DFT results

| compound | space group | system | theory | remark | e²qQ/h (⁹¹Zr) [MHz] | net spin within the atom's Voronoi cell [electrons] |
|---|---|---|---|---|---|---|
| monoclinic zirconium dioxide | P21/c, monoclinic | fluorine-on-oxygen substitution adjacent to a lanthanum-on-zirconium substitution (FO–LaZr), charge +1, spin 1/2, on the O site with 3 Zr at a mean 2.09 Å, about C1 symmetry, nucleus: Zr with 7 O at 2.03 to 2.47 Å, 2.06 Å from the atom with the most spin | PBEsol on HSE06 geometries | a lower, rearranged state exists | 28.4 | -0.010 |